Within r²SCAN, SrSc4Al5 [P4/mmm] is found to have a colour CIELAB (L*) of 81, a colour CIELAB (a*) of -2, a colour CIELAB (b*) of 2 and a colour CIELAB (C*) of 2. Within r²SCAN, Zr5Mn4Al [Pmmm] is found to have a states at the Fermi level per eV per atom of its element (Zr 4d) of 0.88, a states at the Fermi level per eV per atom of its element (Mn 3d) of 0.37 and a states at the Fermi level per eV per atom of its element (Al 3p) of 0.27. Within r2SCAN+rVV10 shifted to the HSE06 gap, C14H12N4O4 [P-1] is found to have a refractive index at long wavelengths of 1.84, an electronic permittivity of 3.39, a refractive index at 589 nm of 2.00, a birefringence at long wavelengths of 0.586, a birefringence at 589 nm of 0.882 and an onset of direct absorption at 1 per μm of 2.55 eV. Ca2SnBi2 [P63/mmc] was studied in r2SCAN+rVV10, where its resistivity times mean free path along worst axis equals 65.1 ×10⁻¹⁶ Ω m². Within r2SCAN+U, Fe5Cr(PO4)6 [R3] is found to have an energy above hull of 38 meV/atom and a density of 3.52 g/cm³. Within r²SCAN, LaRuRhGa2 [I-4m2] is found to have a mean Bader charge (La) of 1.61 e, a mean Bader charge (Ru) of -0.78 e, a mean Bader charge (Rh) of -0.87 e and a mean Bader charge (Ga) of 0.02 e. Cs2GdYS4 [P-3m1] was studied in r2SCAN+rVV10, where its hole mass (in the ab plane) equals 1.0 m_e and its hole mass (along c) equals 8.4 m_e. Within r²SCAN, Nb2V5W4 [P-1] is found to have an interband ε2 (0.5 eV) of 103, an interband ε2 (0.75 eV) of 49, an interband ε2 (1 eV) of 30, an interband ε2 (1.25 eV) of 27, an interband ε2 (1.5 eV) of 27 and an interband ε2 (2 eV) of 25.